Simulation summary

* SrNb2O6(101)/GeS(100) heterojunction: r2SCAN+rVV10 with HSE06 band edges valence-band offset (SrNb2O6 minus GeS) -3.00 eV, conduction-band offset (SrNb2O6 minus GeS) -0.18 eV
* CaTiO3(010)/hexagonal GaN(11-20) heterojunction: r2SCAN+rVV10 with HSE06 band edges valence-band offset (CaTiO3 minus GaN) -1.23 eV, conduction-band offset (CaTiO3 minus GaN) -0.51 eV